Calculated properties

| formula | space group | case | theory | remark | result |
|---|---|---|---|---|---|
| amorphous In-Ga-Zn oxide (In:Ga:Zn = 4:2:3) | - | O atom (bonded to 2 In, 1 Ga and 1 Zn; 3.19 Å from the defect) at an O vacancy (charge +2; the missing O was bonded to 2 In, 1 Ga and 1 Zn; nearest metals Zn at 1.8 Å, Ga at 2.5 Å, In at 2.6 Å, In at 2.7 Å and Zn at 3.5 Å) | HSE06 on r2SCAN geometries | such values missed their lab check; a learned potential made the glass; the structure isn't a minimum in HSE06 | ¹⁷O QCC (C_Q) -1.59 MHz |
| underdense amorphous InGaZnO4 of density 5.53 g/cm³ | - | Ga atom (bonded to 5 O; 2.94 Å from the defect) at interstitial H (charge +1; as a hydroxyl; nearest metals In at 2.5 Å, Zn at 2.6 Å, Zn at 2.8 Å, Ga at 2.9 Å and Zn at 3.2 Å) | DFT-r2SCAN | such values missed their lab check; a learned potential made the glass | NQCC C_Q for Ga-71 -17.4 MHz; quadrupole asymmetry parameter η 0.21 |
| the gas-phase dissociative electron attachment e⁻ + TiH3(SH) → TiH3⁻ + SH | - | - | r2SCAN-D4//ωB97X-D3(BJ) | not checked against measurements | 0 K thermochemical limit for the reaction 2.31 eV |
| reaction VO(NH2)3(g) + e⁻ → V(NH2)3⁻(g) + O(g) | - | - | B2GP-PLYP-D3(BJ)//ωB97X-D3(BJ) | not checked against measurements | 0 K thermochemical limit for the reaction 6.57 eV |
| gaseous PCl2(hmds) | - | hmds: bis(trimethylsilyl)amido | PBE0-D3(BJ) | - | electric dipole moment 3.60 D; E_HOMO -7.17 eV; computed HOMO–LUMO gap 6.50 eV; zero-point vibrational energy 614.5 kJ mol⁻¹; S°(298 K) 595 J/(mol K); harmonic wavenumber of the strongest infrared band 986 cm^-1 |
| amorphous In-Ga-Zn oxide (In:Ga:Zn = 5:1:3) | - | In atom (bonded to 5 O at 2.02 to 2.36 Å), defect-free, quenched sample 3 | DFT-r2SCAN | such values missed their lab check, which had only other elements; a learned potential made the glass | ¹¹⁵In nuclear quadrupole coupling constant (C_Q) 203 MHz; quadrupole asymmetry parameter η 0.76 |
| bulk ZnCl2 | Pna21 | etch reaction ZnCl2(s) + 2 C2H6(g) → Zn(C2H5)2(g) + 2 HCl(g) | r2SCAN+rVV10 | - | overall reaction energy, normalized per atom removed 4.96 eV |
| WF6 adsorbed on β-Si3N4(0001) with 6.0 F and 6.0 NH per nm² | - | coverage 0.67 per nm², intact | HSE06-D3//r2SCAN+rVV10 | not checked against measurements | electronic adsorption energy ΔE_ads, exothermic negative -0.41 eV |
| gaseous SiEt2 | - | - | ωB97M-V//PBE0-D3(BJ) | - | spin multiplicity of the ground state 1 |
| pseudomorphic Ta/Ir(111) | - | - | RPBE | the same calculation in r2SCAN+rVV10 missed its lab check on wetting | incremental formation energy per atom of layer 1 vs. unstrained bulk metal (negative values indicate wetting) 0.04 eV; per-atom energy of added monolayer 2 with the unstrained bulk metal as zero 0.21 eV; per-atom energy of added monolayer 3 with the unstrained bulk metal as zero 0.41 eV; Δγ for the first monolayer, bulk-metal reference 0.09 J m⁻²; monolayer binding energy per adatom, relative to atoms in vacuum, for the first ML (> 0 if bound) 7.44 eV; energy of the substrate-capped first monolayer relative to the uncapped overlayer, per film atom -1.03 eV |
| zinc-blende AlAs | F-43m | interstitial B, charge +1, no free-carrier scattering, 1e20 defects/cm³ | r2SCAN + T-matrix and Boltzmann transport | this method missed its lab check on dopants that give free carriers; the defect's scattering is probably a little low | mean phonon-defect scattering rate τ⁻¹ at 0.5 THz from the force-constant perturbation V_K alone 0.063 ns⁻¹; mean phonon-defect scattering rate τ⁻¹ at 1 THz from the force-constant perturbation V_K alone 1.6 ns⁻¹; mean phonon-defect scattering rate τ⁻¹ at 1.5 THz from the force-constant perturbation V_K alone 25 ns⁻¹; mean phonon-defect scattering rate τ⁻¹ at 2 THz from the force-constant perturbation V_K alone 160 ns⁻¹; mean phonon-defect scattering rate τ⁻¹ at 3 THz from the force-constant perturbation V_K alone 67 ns⁻¹; mean phonon-defect scattering rate τ⁻¹ at 4 THz from the force-constant perturbation V_K alone 57 ns⁻¹ |
| CoSi | P213 | F trapped at a vacancy of Co | r2SCAN+rVV10 on rescaled r2SCAN geometries | not checked against measurements | log₁₀ c_v for 50% F trapping at 100 °C (c_v in vacancies per host atom) -41.0; log₁₀ c_v for 50% F trapping at 400 °C (c_v in vacancies per host atom) -23.1; log₁₀ c_v for 50% F trapping at 800 °C (c_v in vacancies per host atom) -14.7 |